Within DFT (PBEsol), the GaAl2N3(100) surface [No. 12] (6.2 Å film) is found to have an electron affinity of 3.3 eV.
Within r2SCAN meta-GGA, the KAsF6(11-20) surface [No. 166] (7.5 Å film) is found to have an electron affinity of 3.4 eV.
Within rVV10, a sheet of BaSeS [No. 63] (3 layers) is found to have an electron affinity of 3.8 eV.
A (100) film of TiGeO4 (about 9 Å thick (on the ordered crystal's own axes)) was studied in HSE12s+SOC, where its electron affinity equals 3.9 eV.
A sheet of Sb4Se3Te3 was studied in WC (remark: doubtful), where its electron affinity equals 4.6 eV.
Within DFT (PBEsol), the (001) surface of Cs2Po5 [C2/m] (10.6 Å film) is found to have an electron affinity of 2.9 eV.
the Zn2CdO3(100) surface [No. 36] (10.1 Å film) was studied in HSE06@PBE, where its electron affinity equals 5.3 eV.
the RbCuTe3(001) surface [No. 15] (7.7 Å film) was studied in HSE06 hybrid DFT, where its electron affinity equals 4.4 eV.
Within HLE16, the Sr2YSbO6(11-20) surface [No. 148] (8.8 Å film) is found to have an electron affinity of 4.2 eV.
Within r²SCAN+SOC, the YWN3(010) surface [No. 12] (5.3 Å film) is found to have an electron affinity of 4.4 eV.
A sheet of Hf2ZrS2Se4 [No. 12] (2 layers) was studied in r²SCAN+D3(BJ), where its electron affinity equals 5.1 eV.
Within HISS, a sheet of InAlS3 [Cmc21] (3 layers) is found to have an electron affinity of 4.3 eV.
A sheet of Hf3S2SeTe3 [No. 146] (2 layers) was studied in r2SCAN meta-GGA, where its electron affinity equals 4.7 eV.
Within DFT-LDA, the Cu2CdSiS4(100) surface [No. 121] (8.1 Å film) is found to have an electron affinity of 5.6 eV.
Within DFT-LDA, the ZnAs2(100) surface [No. 96] (8.0 Å film) is found to have an electron affinity of 4.6 eV.
the In4AlP2Sb3(010) surface [No. 8] (6.5 Å film) was studied in HISS, where its electron affinity equals 4.4 eV.
Within r2SCAN meta-GGA, the Rb2MgCl2I2(100) surface [No. 139] (12.7 Å film) is found to have an electron affinity of 1.7 eV.
the TaIrO4(100) surface [No. 12] (17.8 Å film) was studied in MS0, where its electron affinity equals 5.4 eV.
the Ca2Ni3O8(110) surface [No. 12] (15.0 Å film) was studied in BEEF-vdW, where its electron affinity equals 5.2 eV.
Within HISS, a (101) film of CdO (about 10 Å thick, with Mg for the outermost Cd) is found to have an electron affinity of 3.8 eV.
A (110) film of SrMnZrN3 (about 9 Å thick (on the ordered crystal's own axes)) was studied in DFT (PBEsol), where its electron affinity equals 2.9 eV.
Within DFT-LDA, a sheet of MgCd2Cl6 [No. 12] (1 layer) is found to have an electron affinity of 4.2 eV.
the TlCdSbCl6(11-20) surface [No. 149] (3.4 Å film) was studied in HSE06 hybrid DFT, where its electron affinity equals 4.0 eV.
Within TASK, a sheet of Hf2ZrTiS8 [No. 6] (2 layers) is found to have an electron affinity of 5.4 eV.
Within DFT-LDA, the HfO2(100) surface [No. 60] (9.8 Å film) is found to have an electron affinity of 3.7 eV. Experiment gives HfO2 (phase not stated) an electron affinity of 2.7 eV.
Within r2SCAN meta-GGA, the (010) surface of HgSn3SbP [P21/m] (4.0 Å film) is found to have an electron affinity of 4.3 eV.
Within HISS, the (11-20) surface of KZnP [P63/mmc] (8.1 Å film) is found to have an electron affinity of 2.1 eV.
The (100) surface of K2NaSbO4 [I-4] (12.2 Å film) was studied in r2SCAN meta-GGA, where its electron affinity equals 3.2 eV.
Within HISS, the (010) surface of Ti2HgBr4 [C2/m] (8.6 Å film) is found to have an electron affinity of 3.6 eV.
Within HISS, the KScS2(11-20) surface [No. 166] (9.5 Å film) is found to have an electron affinity of 2.1 eV.
the SrPO3F(001) surface [No. 14] (3.4 Å film) was studied in HSE06 hybrid DFT, where its electron affinity equals 1.5 eV.
Within HISS, the K2CuNbSe4(100) surface [No. 70] (5.7 Å film) is found to have an electron affinity of 3.1 eV.